{"formula": "WTiO4", "sg": "I4_1md", "case": "(001) in-plane biaxial strain of +0.8%", "xc": "DFT-PBEsol", "remark": "doubtful: the average over energy may be far from the value at the Fermi level itself, and can even change the other way", "near-Fermi-level density of states (DOS, window half-width ≈ 0.4 eV) [states/eV per atom]": 0.506}